PET-OMAD-S (machine-learned potential) run on Au8 Pt1 [I4/mmm] finished: shear modulus (Hill average) = 23.03 GPa, Young's modulus (Hill average) = 66.19 GPa, elastic constant C11 = 211.7 GPa, elastic constant C12 = 149.4 GPa, elastic constant C13 = 164.4 GPa, elastic constant C33 = 195.2 GPa
DFT (LDA) run on IrSeF [P3m1] (remark: doubtful: it relaxed to a cell whose proportions differ from the given one's by over 8%) finished: shear modulus (Hill average) = 34.07 GPa, Young's modulus (Hill average) = 88.65 GPa, elastic constant C11 = 205.1 GPa, elastic constant C12 = 83.41 GPa, elastic constant C13 = 51.76 GPa, elastic constant C33 = 55.30 GPa
MACE-MPA-0 (machine-learned potential) run on Co1 Pd1 Pt2 [P4/mmm] finished: shear modulus (Hill average) = 83.54 GPa, Young's modulus (Hill average) = 223.2 GPa, elastic constant C11 = 372.5 GPa, elastic constant C12 = 125.5 GPa, elastic constant C13 = 186.0 GPa, elastic constant C33 = 298.8 GPa
DFT-HSE06 run on Al3 Au1 Nb2 [R-3m], at the lattice parameters of Nb2NiAl3 finished: shear modulus (Hill average) = 146.8 GPa, Young's modulus (Hill average) = 363.6 GPa, elastic constant C11 = 395.3 GPa, elastic constant C12 = 112.4 GPa, elastic constant C13 = 148.6 GPa, elastic constant C33 = 498.7 GPa
SevenNet-0 (machine-learned potential) run on Fe7 Pt1 [I4/mmm] finished: shear modulus (Hill average) = 36.82 GPa, Young's modulus (Hill average) = 104.2 GPa, elastic constant C11 = 279.7 GPa, elastic constant C12 = 140.2 GPa, elastic constant C13 = 195.4 GPa, elastic constant C33 = 221.0 GPa
DFT-r2SCAN run on CdHg2Zn2S5 [R3m] finished: shear modulus (Hill average) = 20.15 GPa, Young's modulus (Hill average) = 54.73 GPa, elastic constant C11 = 87.33 GPa, elastic constant C12 = 48.86 GPa, elastic constant C13 = 47.21 GPa
PET-OMAD-S (machine-learned potential) run on Al3 B1 Ga1 N5 [R3m] finished: shear modulus (Hill average) = 96.39 GPa, Young's modulus (Hill average) = 250.7 GPa, elastic constant C11 = 326.5 GPa, elastic constant C12 = 182.8 GPa, elastic constant C13 = 93.35 GPa, elastic constant C33 = 494.9 GPa
SevenNet-0 (machine-learned potential) run on Rb1 Sc2 Se4 Tl1 [P-6m2], at the lattice parameters of RbTlSc2S4 finished: shear modulus (Hill average) = 24.49 GPa, Young's modulus (Hill average) = 66.01 GPa, elastic constant C11 = 89.85 GPa, elastic constant C12 = 52.91 GPa, elastic constant C13 = 63.12 GPa, elastic constant C33 = 127.3 GPa
vdW-DF-cx run on chromium dioxide [R3m] finished: shear modulus (Hill average) = 63.54 GPa, Young's modulus (Hill average) = 159.0 GPa, elastic constant C11 = 507.0 GPa, elastic constant C12 = 171.3 GPa, elastic constant C13 = 13.76 GPa
PET-OMat-S (machine-learned potential) run on Cu2 Yb1 [Fd-3m] finished: shear modulus (Hill average) = 32.64 GPa, Young's modulus (Hill average) = 87.93 GPa, elastic constant C11 = 133.2 GPa, elastic constant C12 = 77.10 GPa, elastic constant C44 = 36.09 GPa, Poisson's ratio (Hill average) = 0.347
MACE-MPA-0+D3(BJ) (machine-learned potential) run on Br2 Cl1 Rb3 [P-3m1], at the lattice parameters of Cs3ClBr2 finished: shear modulus (Hill average) = 5.21 GPa, Young's modulus (Hill average) = 12.39 GPa, elastic constant C11 = 13.51 GPa, elastic constant C12 = 3.24 GPa, elastic constant C13 = 3.21 GPa, elastic constant C33 = 13.16 GPa
DFT-PBEsol run on Cd1 Ga2 S2 Se2 [P1] finished: shear modulus (Hill average) = 21.35 GPa, Young's modulus (Hill average) = 54.07 GPa, Poisson's ratio (Hill average) = 0.266, longitudinal speed of sound in a polycrystal = 3.763 km/s, transverse speed of sound in a polycrystal = 2.123 km/s